GGA-PBEsol predicts that the (0001) facet of ThCd₃ (P6₃/mmc) (9.8-Å-thick slab) has a γ_surf of 1.05 J m⁻².